Calculated properties

| formula | symmetry | method | reflectance (450 nm) [%] | reflectance (550 nm) [%] | reflectance (633 nm) [%] | reflectance (650 nm) [%] |
|---|---|---|---|---|---|---|
| Ga2MgY2 | P4/mbm | r2SCAN meta-GGA | 46 | 48 | 44 | 43 |
| Heusler MgNi2In | Fm-3m | r2SCAN meta-GGA | 38 | 39 | 54 | 55 |
| Nb2Si2Ta | P4/mbm | r2SCAN meta-GGA | 46 | 53 | 56 | 56 |
| BaIn3Ru | Pm-3m | r2SCAN meta-GGA | 43 | 46 | 48 | 47 |
| HfMnGa | P63/mmc | r2SCAN meta-GGA | 51 | 51 | 55 | 56 |
| Am2O6Pu | P-3m1 | r²SCAN+U | 15 | 11 | 8 | 11 |
| Al3La3Ni2 | Cmcm | r2SCAN meta-GGA | 56 | 58 | 59 | 59 |
| HfNbTi | C2/m | r2SCAN meta-GGA | 53 | 53 | 54 | 54 |